We ran r²SCAN on a Zn atom (bonded to 4 O; 2.34 Å from the defect) at an O vacancy (charge +2; the missing O was bonded to 1 In and 3 Zn; nearest metals Zn at 2.1 Å, Zn at 2.3 Å, In at 2.6 Å, Zn at 2.9 Å and Zn at 2.9 Å) in amorphous InZnO_x (In/Zn = 1/2) (remark: such values missed their lab check; a learned potential made the glass) and found that its C_Q(⁶⁷Zn) is 20.5 MHz and its electric field gradient asymmetry parameter is 0.61.

When a Zn atom (bonded to 4 O; 3.62 Å from the defect) at interstitial H (charge +1; as a hydroxyl; nearest metals Ga at 2.4 Å, Ga at 2.5 Å, Zn at 2.8 Å, In at 3.4 Å and Zn at 3.5 Å) in amorphous multicomponent oxide with In, Ga and Zn cations in a mole ratio of 1:3:6 is calculated with LAK on r2SCAN geometries (remark: such values missed their lab check; a learned potential made the glass), the C_Q(⁶⁷Zn) is -18.4 MHz.

When a Zn atom (with a share of the trapped electrons; neighbours O at 1.90, 2.10 and 2.14 Å; nearest metal Zn at 2.44 Å; 2.01 Å from the defect) at an O vacancy (charge 0; the missing O was bonded to 1 In and 3 Zn; nearest metals Zn at 1.5 Å, Zn at 2.0 Å, Zn at 2.4 Å, In at 2.5 Å and Zn at 3.1 Å) in amorphous InZnO_x (In/Zn = 1/5) is calculated with LAK on r2SCAN geometries (remark: such values missed their lab check; a learned potential made the glass), the C_Q(⁶⁷Zn) is -22.6 MHz and the electric field gradient asymmetry parameter is 0.48.

When a Zn atom (bonded to 4 O; 2.56 Å from the defect) at interstitial H (charge -1; as a hydroxyl; nearest metals Zn at 2.2 Å, Zn at 2.3 Å, Ga at 2.4 Å, Ga at 2.5 Å and Zn at 2.6 Å) in amorphous GaZnO_x (Ga/Zn = 1/1) is calculated with LAK on r2SCAN geometries (remark: such values missed their lab check; a learned potential made the glass; metals trap two of the electrons; includes a lasting rearrangement of the glass), the C_Q(⁶⁷Zn) is 20.9 MHz.

We ran HSE06 on r2SCAN geometries on a Zn atom (bonded to 4 O; 3.13 Å from the defect) at an O vacancy (charge +2; the missing O was bonded to 1 Ga and 2 Zn; nearest metals Zn at 1.8 Å, Zn at 1.8 Å, Ga at 2.9 Å, Zn at 3.1 Å and Zn at 3.5 Å) in amorphous Ga-Zn oxide (Ga:Zn = 1:5) (remark: such values missed their lab check; a learned potential made the glass) and found that its C_Q(⁶⁷Zn) is -19.9 MHz.

When a Zn atom (bonded to 5 O; 3.32 Å from the defect) at interstitial H (charge -1; as a hydroxyl; nearest metals Ga at 2.5 Å, In at 2.7 Å, In at 2.8 Å, In at 3.2 Å and Ga at 3.2 Å) in amorphous multicomponent oxide with In, Ga and Zn cations in a mole ratio of 1:4:1 is calculated with r²SCAN (remark: such values missed their lab check; a learned potential made the glass; metals trap two of the electrons, and in HSE06 such forms are almost never as stable as charge +1), the C_Q(⁶⁷Zn) is -12.8 MHz and the electric field gradient asymmetry parameter is 0.53.

We ran LAK on r2SCAN geometries on a Zn atom (bonded to 4 O; 2.48 Å from the defect) at interstitial H (charge +1; as a hydroxyl; nearest metals Zn at 2.3 Å, Zn at 2.5 Å, Zn at 2.5 Å, Zn at 2.6 Å and Ga at 2.8 Å) in amorphous multicomponent oxide with In, Ga and Zn cations in a mole ratio of 2:1:3 (remark: such values missed their lab check; a learned potential made the glass) and found that its C_Q(⁶⁷Zn) is 27.2 MHz.

When a Zn atom (bonded to 4 O; 3.17 Å from the defect) at an O vacancy (charge +2; the missing O was bonded to 4 In; nearest metals In at 2.0 Å, In at 2.5 Å, In at 2.9 Å, In at 3.0 Å and Zn at 3.2 Å) in amorphous InZnO_x (In/Zn = 5/1) is calculated with HSE06 on r2SCAN geometries (remark: such values missed their lab check; a learned potential made the glass; includes a lasting rearrangement of the glass), the C_Q(⁶⁷Zn) is 19.6 MHz.

We ran HSE06 on r2SCAN geometries on a Zn atom (bonded to 4 O; 3.54 Å from the defect) at an O vacancy holding one H (charge +1; as H on metal; the missing O was bonded to 3 In and 1 Zn; nearest metals Zn at 1.9 Å, In at 2.1 Å, In at 2.2 Å, In at 2.8 Å and Zn at 3.0 Å) in amorphous multicomponent oxide with In, Ga and Zn cations in a mole ratio of 5:1:3 (remark: such values missed their lab check; a learned potential made the glass) and found that its C_Q(⁶⁷Zn) is 28.2 MHz.

We ran HSE06 on r2SCAN geometries on a Zn atom (bonded to 4 O; 2.77 Å from the defect) at an O vacancy (charge +2; the missing O was bonded to 1 In and 2 Ga; nearest metals Ga at 2.0 Å, In at 2.6 Å, Zn at 2.8 Å, Ga at 2.8 Å and Ga at 3.2 Å) in low-density non-crystalline InGaZnO₄ (mass density 5.24 g/cm³) (remark: such values missed their lab check; a learned potential made the glass; includes a lasting rearrangement of the glass) and found that its C_Q(⁶⁷Zn) is -37.5 MHz.

We ran HSE06 on r2SCAN geometries on a Zn atom (bonded to 4 O; 3.26 Å from the defect) at an O vacancy holding one H (charge +1; as H on metal; the missing O was bonded to 1 Ga and 3 Zn; nearest metals Zn at 2.0 Å, Zn at 2.2 Å, Ga at 2.3 Å, Zn at 2.7 Å and Zn at 3.3 Å) in amorphous multicomponent oxide with In, Ga and Zn cations in a mole ratio of 2:1:2 (remark: such values missed their lab check; a learned potential made the glass) and found that its C_Q(⁶⁷Zn) is -14.8 MHz.

When a Zn atom (bonded to 4 O; 3.85 Å from the defect) at an O vacancy holding one H (charge +1; as H on metal; the missing O was bonded to 2 In and 1 Ga; nearest metals Ga at 1.9 Å, In at 2.3 Å, In at 2.3 Å, Zn at 3.0 Å and In at 3.7 Å) in amorphous multicomponent oxide with In, Ga and Zn cations in a mole ratio of 1:2:1 is calculated with LAK on r2SCAN geometries (remark: such values missed their lab check; a learned potential made the glass), the C_Q(⁶⁷Zn) is 18.5 MHz.

We ran r²SCAN on a Zn atom (bonded to 4 O; 3.86 Å from the defect) at an O vacancy holding one H (charge -1; as H on metal; the missing O was bonded to 1 In and 3 Zn; nearest metals Zn at 1.9 Å, Zn at 2.0 Å, Zn at 2.1 Å, In at 2.2 Å and Zn at 3.1 Å) in amorphous In-Zn oxide (In:Zn = 1:3) (remark: such values missed their lab check; a learned potential made the glass; it may ionize in a larger cell; metals trap two of the electrons, and in HSE06 such forms are almost never as stable as charge +1) and found that its C_Q(⁶⁷Zn) is 20.0 MHz and its electric field gradient asymmetry parameter is 0.68.

We ran HSE06 on r2SCAN geometries on a Zn atom (neighbours O at 1.97, 1.97, 1.98 and 2.01 Å; nearest metal Zn at 2.84 Å; 2.41 Å from the defect) at interstitial H (charge +1; as a hydroxyl; nearest metals Zn at 2.4 Å, In at 2.5 Å, In at 2.6 Å, In at 2.7 Å and In at 3.0 Å) in amorphous multicomponent oxide with In, Ga and Zn cations in a mole ratio of 5:1:6 (remark: such values missed their lab check; a learned potential made the glass; the structure isn't a minimum in HSE06) and found that its C_Q(⁶⁷Zn) is 31.0 MHz and its electric field gradient asymmetry parameter is 0.24.

When a Zn atom (bonded to 4 O at 1.96 to 2.11 Å) in amorphous In-Ga-Zn oxide (In:Ga:Zn = 3:1:1) (defect-free, quenched sample 7) is calculated with r²SCAN (remark: such values missed their lab check; a learned potential made the glass), the C_Q(⁶⁷Zn) is 22.7 MHz and the electric field gradient asymmetry parameter is 0.27.

We ran r²SCAN on a Zn atom (bonded to 4 O; 3.86 Å from the defect) at interstitial H (charge -1; as H on metal; nearest metals Ga at 1.7 Å, Zn at 2.2 Å, In at 2.2 Å, Zn at 2.8 Å and In at 3.1 Å) in amorphous multicomponent oxide with In, Ga and Zn cations in a mole ratio of 1:1:2 (remark: such values missed their lab check; a learned potential made the glass; usually not the lowest form at this charge) and found that its C_Q(⁶⁷Zn) is 25.9 MHz and its electric field gradient asymmetry parameter is 0.40.